DFT results

Q: What does PBEsol give for TaAsS (space group Immm)?
A: The volume is 17.0 Å³/atom.

Task: estimate the r2SCAN result for SrCa2Cu9 (space group R-3m) (-2% biaxial strain in the (0001) plane).
Answer: volume 16.1 Å³/atom